First-principles data

| Formula | System | Method | Remark | Quadrupole coupling C_Q of ¹¹⁵In [MHz] |
|---|---|---|---|---|
| InGaZnO4 (amorphous) | In atom (bonded to 5 O at 2.02 to 2.35 Å), quenched, defect-free, sample ID 2 | LAK on r2SCAN geometries | such values missed their lab check, which had only other elements; a learned potential made the glass; the sign means little, as η is near 1 | -305 |